orthorhombic Nb₇Mo₅ (Cmmm); DFT (r2SCAN); absorption cross section per particle volume (C_abs/V) for a small sphere immersed in water, 400 to 700 nm: 11 μm²/μm³; absorption cross section per particle volume (C_abs/V) for a small sphere immersed in water, 700 to 1350 nm: 3.9 μm²/μm³